Simulation summary

* SrMg2Pt (Cmcm, no. 63): r²SCAN root-mean-square Fermi velocity 0.52 ×10⁶ m/s, Allen–Dynes logarithmically averaged phonon energy 11 meV, α²F(ω)/ω-weighted RMS phonon energy 16 meV, λ⟨ω²⟩ 100 meV², λ-weighted median phonon energy 10 meV, maximum phonon energy 35 meV
* SrSnV2O8 (C2/c, no. 15): r²SCAN ωLO,max 1000 cm⁻¹
* Ho6MnTe2 (P-62m, no. 189): r2SCAN+rVV10 dω/dP of the highest-frequency phonon 2.4 cm-1/GPa, Grüneisen parameter of the highest-frequency mode 0.67, lowest Grüneisen parameter among modes from 50 cm-1 upward 0.67, bulk modulus 61 GPa
* Na6ZnSn2 (C2/m, no. 12): r²SCAN (remark: may be too low, without LO-TO splitting) frequency of the highest phonon mode 243 cm⁻¹
* Ba2CuZnO2Se2 (P3m1): r²SCAN Ba c-axis RMS displacement at 298 K 0.122 Å, root mean square atomic displacement (Ba, ⊥ c, 298 K) 0.099 Å, Cu c-axis RMS displacement at 298 K 0.115 Å, root mean square atomic displacement (Cu, ⊥ c, 298 K) 0.132 Å, Zn c-axis RMS displacement at 298 K 0.109 Å, root mean square atomic displacement (Zn, ⊥ c, 298 K) 0.117 Å
* SrFeP2O7 (P2_1/c, no. 14): r2SCAN+U E_form -2.69 eV/atom
* Ga(SO4)F (C2/c): r²SCAN E_form -1.86 eV/atom
* Fe3TeO8 (P2): r2SCAN+U (remark: without LO-TO splitting) highest-frequency Γ mode without LO–TO splitting 732 cm⁻¹